{"formula": "Zn8Al8BiAs7S8", "sg": "R3m", "xc": "r2SCANh", "calculated band gap [eV]": 1.5}
{"formula": "FeIrTa2O8", "sg": "Cmm2", "xc": "r2SCAN+U", "density ρ [g/cc]": 9.03, "energy relative to competing phases [meV atom⁻¹]": 51, "total DOS at the Fermi energy [per eV per atom]": 0.11}
{"formula": "BaCaO2", "sg": "R-3m", "xc": "r2SCAN", "formation energy per atom [eV per atom]": -2.9}
{"formula": "Ir3Sb3Te8", "sg": "Cmcm", "xc": "r2SCAN", "elastic shear modulus [GPa]": 14, "E [GPa]": 36}
{"formula": "LaCoGe3", "sg": "I4mm", "case": "(100) slab", "xc": "r2SCAN", "remark": "on (100), next to Co", "dissociation barrier of adsorbed H2 (r2SCAN) [eV]": 0.03, "E_TS for H2 dissociation in r2SCAN [eV]": -0.63}
{"formula": "pyrochlore Y2Pt2O7", "xc": "r2SCAN", "atomic volume [A^3/atom]": 12}
{"formula": "NiAl6TiO12", "sg": "R3", "xc": "r2SCAN", "incompressibility [GPa]": 247}
{"formula": "ZnBe2O3", "sg": "Cmc21", "xc": "HSEsol", "net magnetization [μ_B/atom]": 0.0}